[HSE06-D3//r2SCAN+rVV10] CoCp2 adsorbed on α-cristobalite SiO2(101) with 2.4 OSiMe3 and 2.4 OH per nm², molecular adsorption, coverage 0.61 nm⁻² (remark: not checked against measurements; distant slab atoms move, so it may depend on the cell's size; one of several forms of this termination): adsorption energy (negative if bound) = -0.48 eV
[RPBE//rev-vdW-DF2] Mo(N(CH3)2)4 adsorbed on Mo(110) precovered with 4.6 NH per nm², A = 1.75 nm² (remark: the same calculation in rev-vdW-DF2 missed its lab check on clean surfaces): adsorption energy E_ads (negative = bound) = 0.49 eV
[rev-vdW-DF2] TiF4 adsorption complex on clean Ru(0001), molecular adsorption, coverage 0.99 nm⁻² (remark: the same calculation in r2SCAN+rVV10 missed its lab check): adsorption energy (negative if bound) = -0.83 eV
[r2SCAN+rVV10] atomic Br adsorbed on hydroxylated monoclinic HfO2(-111), with 2.3 terminal OH and 2.3 bridging OH per nm², surface concentration 0.76E14 cm-2 (remark: not checked against measurements): adsorption energy (negative if bound) = -1.08 eV, Ead referenced to 0.5 Br2 = 0.09 eV
[r2SCAN+rVV10] H adsorbed on Si(111):F, one F per top Si atom, surface concentration 0.87E14 cm-2 (remark: not checked against measurements; an idealized termination; a bond of the surface opens): adsorption energy (negative if bound) = -1.00 eV, Ead referenced to 0.5 H2 = 1.33 eV
[RPA@PBEsol//r2SCAN+rVV10] NH3 on bare C54-phase TiSi2(001), molecular adsorption, coverage 0.64 nm⁻² (remark: not checked against measurements; the thin slab distorts; the surface is metastable, as it has a lower form): adsorption energy (negative if bound) = -1.19 eV
[ωB97M-V//r2SCAN+rVV10] ZnEt2 adsorbed on hydroxylated bixbyite Y2O3(111), with 3.1 bridging OH per nm², molecular adsorption, coverage 0.52 nm⁻² (remark: not checked against measurements): adsorption energy (negative if bound) = -1.44 eV
[HSE06-D3//r2SCAN+rVV10] CF adsorbed at the bare (0001) face of α-Al2O3, molecular adsorption, coverage 0.73 nm⁻² (remark: not checked against measurements; at best metastable, as a reacted form is lower in r2SCAN+rVV10): adsorption energy (negative if bound) = -1.65 eV